Within r²SCAN+rVV10, the reaction Bi (adatom) + Si (top layer) → Bi (top layer) + Si (adatom) (incorporation of an adatom) on clean Si(001)-2×1, strained by −3.0% in its plane (2.22 nm² cell) is found to have an average Bi-surface bond length for an adsorbed Bi atom of 2.67 angstrom and an average Bi–host bond length for Bi in the top layer of 2.69 angstrom.